{"compound": "Pt2Mo-type VNi₂", "system": "(0 0 1) surface plane, 15.0 Å thick film", "method": "DFT (PBE)", "remark": "doubtful: it includes the strain energy of another functional's geometry", "γ_surf [J m-2]": 2.67}
{"compound": "B20 nickel monosilicide", "space_group": "P2₁3", "system": "(0 0 1) surface plane, 9.0 Å thick film", "method": "PW91", "remark": "doubtful: it includes the strain energy of another functional's geometry", "γ_surf [J m-2]": 0.93}
{"compound": "orthorhombic SnSiO₄", "space_group": "Cmmm", "system": "(0 1 0) surface plane, 6.5 Å thick film", "method": "MACE-MPA-0 (machine-learned potential)", "γ_surf [J m-2]": 0.94}
{"compound": "orthorhombic Li₃PS₂Se₂", "space_group": "Fmm2", "system": "(1 1 0) surface plane, 8.7 Å thick film", "method": "DFT (PBE)", "γ_surf [J m-2]": 0.25}